Within GW (G0W0@r2SCAN), Cd6S2Se3Te (space group Cm) (+0.8% biaxial strain in the (001) plane) is found to have a calculated smallest valence-to-conduction band gap at the same k-point of 1.309 eV.
ScAuV$_2$O$_7$ (space group C2) was studied in DD-r2SCANH, where its calculated smallest valence-to-conduction band gap at the same k-point equals 3.739 eV.